Calculated properties

| crystal | symmetry | method | result |
|---|---|---|---|
| Ca₂SbBr | #15 | r2SCAN+rVV10 | hull distance 30 meV atom⁻¹; atomization energy per atom 3.81 eV per atom; ρ_calc 3.77 g/cm³; formation energy E_f calculated with spin–orbit coupling (SOC) -1.629 eV per atom |
| C₉H₁₅BN₈ | #2 | r2SCAN+rVV10 | hull distance 252 meV atom⁻¹; atomization energy per atom 4.58 eV per atom; ρ_calc 1.34 g/cm³ |